strontium vanadium nitride Sr$_{2}$VN$_{3}$ (#15) by r²SCAN+rVV10 → net magnetization 0.00 μB/atom
samarium aluminum germanide Sm$_{2}$AlGe$_{3}$ (#62) by r2SCAN (remark: 4f moments left out) → net magnetization 0.00 μB/atom
magnesium nickel oxide Mg$_{3}$NiO$_{4}$ (#221) by r2SCAN → net magnetization 0.00 μB/atom
barium palladium zinc phosphide Ba$_{2}$Pd$_{7}$ZnP$_{3}$ (#119) by r2SCAN → net magnetization 0.00 μB/atom